* B2 RuZr (space group Pm-3m): PBEsol density of states within about 0.2 eV of the Fermi level 0.313 states/eV per atom, mean Fermi velocity 6.797 10⁵ m/s, shear modulus (Hill average) 86.55 GPa, Young's modulus (Hill average) 226.8 GPa, elastic constant C11 358.7 GPa, elastic constant C12 119.7 GPa